{"compound": "Hf3Rh2Al3", "space_group": "#189", "method": "r²SCAN", "density of electronic states at ε_F [per eV per atom]": 0.40}
{"compound": "Ti8Nb2CrSb5", "space_group": "#97", "method": "r²SCAN", "density of electronic states at ε_F [per eV per atom]": 0.81}
{"compound": "HfCoIn5", "space_group": "#123", "method": "r²SCAN", "density of electronic states at ε_F [per eV per atom]": 0.40}
{"compound": "LiBa2Pd4Bi3", "space_group": "P-4m2", "method": "r2SCAN+rVV10", "density of electronic states at ε_F [per eV per atom]": 0.44}
{"compound": "Ti5Ni2Ge", "space_group": "#140", "method": "r²SCAN", "density of electronic states at ε_F [per eV per atom]": 0.95}
{"compound": "LaY2GaC", "space_group": "#123", "method": "r²SCAN", "density of electronic states at ε_F [per eV per atom]": 0.27}
{"compound": "CoNi5Pt6", "space_group": "Cmmm", "method": "r²SCAN", "density of electronic states at ε_F [per eV per atom]": 0.89}
{"compound": "CoPdRhS4", "space_group": "#74", "method": "r²SCAN", "density of electronic states at ε_F [per eV per atom]": 0.50}